When neutral V_Zr (site 2 of 3) in RuZr5 in P4/mmm (simulation box of 24 atoms) is calculated with DFT-r2SCAN, the average outward breathing displacement of the defect's nearest neighbours is 0.012 angstrom and the largest host-atom relaxation distance is 0.271 angstrom.
We ran DFT-r2SCAN on neutral V_Ag in AgTeF6 in Fm-3m (simulation box of 32 atoms) and found that its average outward breathing displacement of the defect's nearest neighbours is 0.105 angstrom and its largest host-atom relaxation distance is 0.105 angstrom.
We ran DFT-r2SCAN on neutral V_Rh (site 1 of 3) in PtRh3Y4 in P4/mmm (simulation box of 32 atoms) and found that its average outward breathing displacement of the defect's nearest neighbours is -0.006 angstrom and its largest host-atom relaxation distance is 0.014 angstrom.
We ran DFT-r2SCAN on neutral Sc_Ru in Pd2RuSc3 in P4/mmm (simulation box of 24 atoms) and found that its average outward breathing displacement of the defect's nearest neighbours is 0.129 angstrom and its largest host-atom relaxation distance is 0.130 angstrom.
When neutral Cu_Pd in Sn2CuPd in P-3m1 (simulation box of 36 atoms) is calculated with DFT-r2SCAN, the average outward breathing displacement of the defect's nearest neighbours is -0.027 angstrom and the largest host-atom relaxation distance is 0.076 angstrom.
When neutral Si_C in Zr4C2SiSn in P-6m2 (simulation box of 32 atoms) is calculated with DFT-r2SCAN, the average outward breathing displacement of the defect's nearest neighbours is 0.156 angstrom and the largest host-atom relaxation distance is 0.167 angstrom.
We ran DFT-r2SCAN on neutral V_Sb (next to 2 Ba, 3 Ga and 1 Sn) in SnGaBaSb3 in P21/m (simulation box of 24 atoms) and found that its average outward breathing displacement of the defect's nearest neighbours is -0.164 angstrom and its largest host-atom relaxation distance is 0.394 angstrom.
We ran DFT-r2SCAN on neutral Fe_V in IrFeV6 in Pm-3 (simulation box of 32 atoms) (remark: doubtful) and found that its average outward breathing displacement of the defect's nearest neighbours is -0.004 angstrom and its largest host-atom relaxation distance is 0.017 angstrom.
We ran DFT-r2SCAN on neutral V_Ge in MgYbGe in Pnma (simulation box of 24 atoms) and found that its average outward breathing displacement of the defect's nearest neighbours is 0.010 angstrom and its largest host-atom relaxation distance is 0.083 angstrom.
When neutral V_In in AlInSe2 in Cc (simulation box of 32 atoms) is calculated with DFT-PBEsol, the average outward breathing displacement of the defect's nearest neighbours is -0.052 angstrom and the largest host-atom relaxation distance is 0.287 angstrom.
When neutral V_As in ZrHfSbAs in P-6m2 (simulation box of 32 atoms) is calculated with DFT-r2SCAN, the average outward breathing displacement of the defect's nearest neighbours is -0.063 angstrom and the largest host-atom relaxation distance is 0.123 angstrom.
We ran DFT-r2SCAN on a neutral Ru vacancy (next to 4 Al, 1 Ta and 3 Ti) in TiTa2Ru6Al3 in P-3m1 (36-atom cell) and found that its average outward breathing displacement of the defect's nearest neighbours is -0.013 angstrom and its largest host-atom relaxation distance is 0.057 angstrom.
When neutral V_O (6-fold site) in double perovskite ReCoSr2O6 (simulation box of 30 atoms) is calculated with DFT-PBEsol (remark: doubtful), the average outward breathing displacement of the defect's nearest neighbours is 0.018 angstrom and the largest host-atom relaxation distance is 0.152 angstrom.
When neutral V_As (site 3 of 4) in Ga3PAs2 in Pm (simulation box of 24 atoms) is calculated with DFT-r2SCAN, the average outward breathing displacement of the defect's nearest neighbours is -0.116 angstrom and the largest host-atom relaxation distance is 0.461 angstrom.
When neutral Cu_Co in Cu4Ni3Co in P-4m2 (simulation box of 32 atoms) is calculated with DFT-r2SCAN, the average outward breathing displacement of the defect's nearest neighbours is 0.000 angstrom and the largest host-atom relaxation distance is 0.027 angstrom.
We ran DFT-r2SCAN on neutral V_Te in ZnK2Te2 in C2/c (simulation box of 30 atoms) and found that its average outward breathing displacement of the defect's nearest neighbours is -0.418 angstrom and its largest host-atom relaxation distance is 0.533 angstrom.
We ran DFT-r2SCAN on neutral Zn_Mg (site 1 of 2) in Zn8LaMg4 in C2/m (simulation box of 26 atoms) and found that its average outward breathing displacement of the defect's nearest neighbours is -0.026 angstrom and its largest host-atom relaxation distance is 0.121 angstrom.
We ran DFT-PBEsol on neutral V_Ni in NiLa2 in C2/m (simulation box of 30 atoms) and found that its average outward breathing displacement of the defect's nearest neighbours is -0.023 angstrom and its largest host-atom relaxation distance is 0.165 angstrom.
We ran DFT-r2SCAN on neutral V_In (site 2 of 2) in GaInBAs3 in P1 (simulation box of 24 atoms) and found that its average outward breathing displacement of the defect's nearest neighbours is -0.310 angstrom and its largest host-atom relaxation distance is 0.540 angstrom.
We ran DFT-PBEsol on neutral V_U in Co2USi2 in Fmmm (simulation box of 30 atoms) and found that its average outward breathing displacement of the defect's nearest neighbours is -0.007 angstrom and its largest host-atom relaxation distance is 0.146 angstrom.
We ran DFT-HSE06 on neutral P_N (site 2 of 2) in Al2Ga2N3P in Cmm2 (simulation box of 32 atoms) and found that its average outward breathing displacement of the defect's nearest neighbours is 0.305 angstrom and its largest host-atom relaxation distance is 0.313 angstrom.
We ran DFT-r2SCAN on neutral V_Ir in Ir2Ti2La in I4/mmm (simulation box of 25 atoms) and found that its average outward breathing displacement of the defect's nearest neighbours is 0.046 angstrom and its largest host-atom relaxation distance is 0.053 angstrom.
We ran DFT-r2SCAN on a neutral Ga vacancy (site 4 of 4) in Ga2BP3 in P3m1 (48-atom cell) and found that its average outward breathing displacement of the defect's nearest neighbours is -0.125 angstrom and its largest host-atom relaxation distance is 0.192 angstrom.
When neutral Pd_Al (12-fold site) in Al6Pd4Ca in P-6m2 (simulation box of 33 atoms) is calculated with DFT-r2SCAN, the average outward breathing displacement of the defect's nearest neighbours is -0.003 angstrom and the largest host-atom relaxation distance is 0.157 angstrom.